Crystal & Space group & Method & Calculated VBM–CBM gap [eV] \\
\hline
ZrIn3 & I4/mmm & HSE06 & 0.0 \\